Crystal; Space group; System; expt.; Method; Result
CaMn₂Pb₂; I4/mmm; spins alternating (110) planes; -; LDA; magnetization M 0.0 μ_B/atom
zinc indium selenide; C2; -; ZnIn2Se4 (phase not stated): band gap = 1.82 eV (one of three discrepant reported values); r²SCAN0; calculated energy gap 2.9 eV